First-principles data

| Crystal | Space group | Theory | Hubbard-I f-to-conduction-band excitation energy [eV] |
|---|---|---|---|
| GdPtGe | P-6m2, #187 | PBEsol | 7.7 |
| SmCd2Ga2 | Pmma, #51 | PBEsol | 5.7 |
| LuUCN | P4/mmm | PBEsol | 2.5 |
| PbFCl-type EuOCl | P4/nmm, #129 | PBEsol | 8.5 |
| Th3U2Pd2Pt13 | P4/mmm, #123 | PBEsol | 3.8 |
| SrSm3C | Pm-3m, #221 | PBEsol | 5.2 |
| Sm5NiBi3 | P63/mcm, #193 | PBEsol | 5.2 |
| SmAcAl | Pnma | PBEsol | 5.5 |
| YbSBr | Pmmn, #59 | PBEsol | 7.2 |
| Yb2InGe2 | P4/mbm, #127 | PBEsol | 6.4 |
| La2CeAs3 | P-3m1, #164 | PBEsol | 2.1 |
| EuBO3 | Pnma, #62 | PBEsol | 8.7 |
| Cm2Mn2Ga | Immm, #71 | PBEsol | 3.0 |
| EuAc3O4S2 | P3m1, #156 | PBEsol | 8.1 |
| Sm7Hg6Si2 | Cmmm, #65 | PBEsol | 5.5 |
| SmAuAs2 | Pnma | PBEsol | 6.0 |
| EuSb2O4Cl | P4/mmm, #123 | PBEsol | 7.7 |
| EuTiO3(OH) | C2/m, #12 | PBEsol | 8.4 |
| SmMgCu | P-62m, #189 | PBEsol | 5.4 |
| YbY2O4Cl | P4/mmm, #123 | PBEsol | 7.5 |
| Yb3O4Br | Cmcm | PBEsol | 7.5 |
| EuHfO2(PO4) | Fmm2 | PBEsol | 8.5 |
| RbCeGa8 | Cmmm | PBEsol | 2.5 |
| SmZnSn2 | P4/nmm | PBEsol | 5.5 |